- WRhPt14 [P4/mmm]: r2SCAN meta-GGA lattice parameter a 5.578 Å, lattice constant c 7.811 Å
- Co1 Ir2 [C2/m], point defect Mn_Co, 25% Mn: GGA-PBEsol lattice parameter a 9.623 Å, b 2.681 Å, lattice constant c 6.231 Å, mean dopant-site bond length (CN = 12) 2.621 Å, change in average atomic volume 0.169 %
- Al5 Nb1 Ti2 [I4/mmm]: r2SCAN meta-GGA lattice parameter a 3.933 Å, lattice constant c 16.42 Å
- Sb1 Te1 [P-3m1], point defect Li_Sb (site 2 of 3), 1 in 24: r2SCAN+D3(BJ) lattice parameter a 4.267 Å, lattice constant c 23.99 Å, mean dopant-site bond length (CN = 6) 2.983 Å, change in average atomic volume -2.311 %
- Ca1 P2 Sr1 Zn1 [Cmc2₁], point defect Y_Sr, 1 in 6: r2SCAN meta-GGA lattice parameter a 4.144 Å, b 15.98 Å, lattice constant c 6.947 Å, mean dopant-site bond length (CN = 5) 2.925 Å, change in average atomic volume -1.696 %
- O4 Y2 Zn1 [C2/m], point defect Cd_Zn, 1 in 4: HSE06 hybrid DFT lattice parameter a 13.45 Å, b 3.539 Å, lattice constant c 9.834 Å, mean dopant-site bond length (CN = 2) 2.006 Å, change in average atomic volume 1.154 %
- manganese ditelluride (MnTe₂) [Pa-3], vanadium on the Mn site, 1 in 8: GGA-PBEsol lattice parameter a 6.339 Å, mean dopant-site bond length (CN = 6) 2.690 Å, change in average atomic volume 2.324 %
- Sc3 Zr1 [P-6m2], point defect Nb_Zr, 1 in 9: r2SCAN meta-GGA lattice parameter a 3.293 Å, lattice constant c 10.33 Å, mean dopant-site bond length (CN = 12) 3.182 Å, change in average atomic volume -0.883 %
- Bi1 Sc1 Se3 [P2₁/m]: HSE06 hybrid DFT lattice parameter a 6.712 Å, b 3.988 Å, lattice constant c 11.06 Å, density 5.686 g/cc, mean nearest-neighbour (NN) spacing 2.720 Å, β (conventional cell) 104.4 deg
- GaAl7P7As [Cm], Si substituting for Al (site 5 of 7), 7.14% Si: r2SCAN meta-GGA lattice parameter a 25.32 Å, b 3.888 Å, lattice constant c 6.727 Å, mean dopant-site bond length (CN = 4) 2.315 Å, change in average atomic volume -0.879 %
- MnNi2Zn [P4/mmm], Fe substituting for Mn, 1 in 8: GGA-PBEsol lattice parameter a 3.745 Å, lattice constant c 3.297 Å, mean dopant-site bond length (CN = 12) 2.530 Å, change in average atomic volume -0.289 %
- Fe3 La2 [P-3m1], point defect Mo_Fe (6-fold site), 1 in 18: r2SCAN meta-GGA (remark: doubtful) lattice parameter a 4.141 Å, lattice constant c 8.242 Å, mean dopant-site bond length (CN = 6) 2.469 Å, change in average atomic volume 1.545 %